According to HSE06, HoTmO2(CN2) [P3m1] (remark: 4f levels left out) has a computed minimum direct band gap of 5.24 eV.
According to HSE06, RbRaNbS4 [P21/m] has a computed minimum direct band gap of 3.27 eV, a computed electronic band gap Eg with SOC included of 3.23 eV and a computed minimum vertical band gap in the presence of SOC of 3.27 eV.
At the r2SCAN+rVV10 level, C₁₂H₁₀Br₂CdN₄S₂ [C2/c] shows a computed minimum direct band gap of 1.53 eV.
According to HSE06, BeFr₂Te₂ [Ibam] has a computed minimum direct band gap of 2.93 eV, a computed electronic band gap Eg with SOC included of 2.58 eV and a computed minimum vertical band gap in the presence of SOC of 2.67 eV.